At the r2SCAN+rVV10 with HSE06 band edges level, a LuIr2(111) [Fd-3m] contact to CdTe(110) [F-43m] (remark: this method failed a lab check: a barrier's change between two metals on one substrate) shows a φBn of -0.06 eV and a φBp of 1.35 eV.
At the r2SCAN+rVV10 level, CuZn(110) on MgB2(10−11) (aluminium diboride structure) shows a separation work of 2.39 J m⁻², a work of adhesion (capped at twice the metal surface energy) of 2.39 J m⁻², a θc of 61 ° and an equilibrium interface separation deq of 1.83 Å.
According to r2SCAN+rVV10 with HSE06 band edges, a Rh(111) [Fm-3m] contact to HfS2(0001) [P-3m1] (remark: this method failed a lab check: a barrier's change between two metals on one substrate) has a φBn of 0.33 eV and a φBp of 1.51 eV.
At the r2SCAN+rVV10 level, ZnCN2(110) [I-42d] with a NiS(11-20) [R3m] overlayer (remark: this method failed a lab check: work of separation) shows an ideal work of separation (W_sep) of 0.52 J m⁻².
At the dielectric-dependent PBE0 level, amorphous Al0.6Zn0.4O1.3 on 4H-SiC (remark: a learned potential made the glass) shows a calculated band-gap energy of the gate insulator of 5.665 eV.
According to r2SCAN with HSE06 band edges, the VPt/AlGaAs2(001) interface (remark: this method failed its lab check) has a φBn of 1.00 eV and a φBp of 0.74 eV.
According to r2SCAN+rVV10, AgGaS2(101) [I-42d] with a RuSe2(100) [Pa-3] overlayer has an ideal work of separation (W_sep) of 0.61 J m⁻², a shortest distance across the interface of 2.42 Å and an interface dipole potential of -0.69 eV.
According to r2SCAN+rVV10 with HSE06 band edges, the Au2O3(010) [Fdd2]/As2Te3(100) [C2/m] heterojunction has a ΔEv (Au2O3 relative to As2Te3) of -1.36 eV and a ΔEc (Au2O3 relative to As2Te3) of 0.47 eV.
According to r2SCAN meta-GGA, a crystalline Ni3Ru/ZrO2 stack, interfacial oxygen 4.5 nm⁻² (remark: a learned potential made the glass) has a vacuum work function of the separated metal slab of 5.964 eV and a work of adhesion Wad for rigid separation of 2.067 J m⁻².
According to r2SCAN meta-GGA, the YGa/diamond(110) interface has an interfacial energy σ of 3.38 J m⁻².
According to r2SCAN meta-GGA, amorphous SiO2/predominantly crystalline HfO2 with an oxide layer of 75% strontium and 25% tellurium (remark: a learned potential made the glass) has a threshold voltage shift ΔVth of -1.175 V, a thickness added by the inserted layer of 2.790 Å and an energy difference ΔE per cation relative to the parent oxide crystal of -0.964 eV.
At the r2SCAN+rVV10 with HSE06 band edges level, a FeAl3Si2(001) [Pbcn] contact to SrCuAs(10-10) [P6_3/mmc] (remark: this method failed a lab check: a barrier's change between two metals on one substrate) shows a φBn of 0.56 eV and a φBp of -0.04 eV.
According to r2SCAN+rVV10, K2Te(111) [Fm-3m] with an InSbS3(001) [Pnma] overlayer has an ideal work of separation (W_sep) of 0.20 J m⁻², a shortest distance across the interface of 3.15 Å and an interface dipole potential of 0.86 eV.
At the a dielectric-dependent hybrid + SOC level, CaSn0.25Ti0.75O3/Sr0.5Pb0.5Hf0.25Ti0.75O3 on CaSn0.25Ti0.75O3(001) (remark: this method failed a lab check: barrier for electrons) shows a ΔEc (Sr0.5Pb0.5Hf0.25Ti0.75O3 relative to CaSn0.25Ti0.75O3) of -0.215 eV.
According to r2SCAN with HSE06's opening, amorphous SiO2/predominantly crystalline HfO2 with an oxide layer of 75% cerium and 25% europium (remark: a learned potential made the glass; 4f levels left out) has a calculated VBM-to-CBM gap of the slab of 2.636 eV.
At the r2SCAN+rVV10 with HSE06 band edges level, the CoSi2(111)–WS2 monolayer interface (remark: this method failed a lab check: a barrier's change between two contacts, against spectra) shows a φBn of 1.285 eV and a φBp of 0.781 eV.
According to dielectric-dependent PBE0, amorphous Sc0.5Ta0.5O1.71N0.19 on 4H-SiC (remark: a learned potential made the glass) has a calculated band-gap energy of the gate insulator of 5.025 eV.
According to HSE06 + SOC, AlxGa1−xSb (x = 0.5625)/InP1−xSbx (x = 0.3125), strained to GaSb (110) has a ΔEv (Al0.5625Ga0.4375Sb relative to InP0.6875Sb0.3125) of 0.277 eV and a calculated bandgap of Al0.5625Ga0.4375Sb of 1.196 eV.
At the r2SCAN meta-GGA level, CoSi2(111)/Si(111) interface (type B) with interstitial O (0.65 x 10^14 cm^-2) (remark: the contact is strongly strained; an idealized interface; this method failed its lab check) shows an energy change on moving the impurity from bulk silicon to the interface of 0.02 eV and an impurity segregation energy (interface minus bulk CoSi2) of -1.23 eV.
According to r2SCAN+rVV10 with HSE06 band edges, the GeTe(11-20) [R3m]/Cu2ZnGeSe4(101) [I-42m] heterojunction has a ΔEv (GeTe relative to Cu2ZnGeSe4) of 0.50 eV and a ΔEc (GeTe relative to Cu2ZnGeSe4) of 0.41 eV.
At the r2SCAN+rVV10 level, AlAs(110) [F-43m] with a HfN(100) [Fm-3m] overlayer shows a shortest distance across the interface of 2.66 Å and an interface dipole potential of -2.79 eV.
At the a dielectric-dependent hybrid + SOC level, KNb0.75Sb0.25O3/BaSn0.5Ge0.5O3 on GdScO3(001) shows a ΔEv (KNb0.75Sb0.25O3 relative to BaSn0.5Ge0.5O3) of 0.035 eV, a calculated bandgap of KNb0.75Sb0.25O3 of 3.253 eV and a calculated bandgap of BaSn0.5Ge0.5O3 of 2.353 eV.
In the lab, Mo on GaP shows a Schottky barrier for electrons of 1.13 eV (300 K, n-type, highest reported value). At the r2SCAN with HSE06 band edges level, Mo on GaP(001) (remark: this method failed a lab check: a barrier's change between two contacts on one III–V crystal; this method failed a lab check: a barrier's change between two nitrides or other such compounds on Si or Ge) shows a φBn of 1.22 eV and a φBp of 1.01 eV.
According to r2SCAN+rVV10, Al4SiC4(10-10) [P6_3mc] with a W(110) [Im-3m] overlayer (remark: this method failed a lab check: work of separation) has an ideal work of separation (W_sep) of 3.33 J m⁻².